{"formula": "Ho3Ni6Si2", "sg": "Im-3m, No. 229", "xc": "r2SCAN", "remark": "4f levels left out", "calculated band gap [eV]": 0.0}
{"formula": "MoGa3Al", "sg": "R-3m, No. 166", "xc": "r2SCAN+rVV10", "calculated band gap [eV]": 0.0}
{"formula": "CsAgI2", "sg": "Pcca", "xc": "HSE06", "calculated band gap [eV]": 3.0}
{"formula": "BaPbAl4B4O14", "sg": "Amm2, No. 38", "xc": "HSE06", "calculated band gap [eV]": 6.0}
{"formula": "AlSiS", "sg": "R-3m, No. 166", "xc": "HSE06", "calculated band gap [eV]": 1.6}
{"formula": "ZnBeO2", "sg": "I-42d, No. 122", "xc": "HSE06", "calculated band gap [eV]": 4.6}
{"formula": "Li2Ag6Ru3IrO12", "sg": "P312", "xc": "r2SCAN", "calculated band gap [eV]": 0.0}
{"formula": "potassium metatitanate", "sg": "Cmce, No. 64", "xc": "r2SCAN", "calculated band gap [eV]": 4.5}
{"formula": "RbSnGeSiP3", "sg": "I4/m, No. 87", "xc": "HSE06", "calculated band gap [eV]": 1.8}
{"formula": "LaEuNi4", "sg": "F-43m, No. 216", "xc": "r2SCAN", "calculated band gap [eV]": 0.0}
{"formula": "Ba2LaIn5As6", "sg": "P3m1, No. 156", "xc": "r2SCAN", "calculated band gap [eV]": 0.2}
{"formula": "CdP2O6N2H6", "sg": "P2_1, No. 4", "xc": "HSE06", "calculated band gap [eV]": 6.1}
{"formula": "CdIn2SnP4", "sg": "I-4", "xc": "evGW0", "calculated band gap [eV]": 1.2}
{"formula": "alpha-boron suboxide", "xc": "HSE06", "calculated band gap [eV]": 2.8}
{"formula": "BaNb8O14", "sg": "Pbam, No. 55", "xc": "r2SCAN", "calculated band gap [eV]": 0.3}
{"formula": "CaSi2B2O8", "sg": "P-1, No. 2", "xc": "DD-RSH-CAM", "calculated band gap [eV]": 10.2}